We ran PBEsol on O diffusion along the Σ7 (321)[-111] symmetric tilt grain boundary in fcc Ir (remark: the same calculation in r2SCAN missed its lab check) and found that its solute segregation energy from the preferred site in bulk iridium (negative for binding) is -1.32 eV.